DFT results

We ran DFT-r2SCAN on AuGe15Te8Se8 (space group P1) and found that its bulk modulus is 26 GPa.
We ran DFT-r2SCAN on Zn2GeS4 (space group I-4) and found that its bulk modulus is 51 GPa.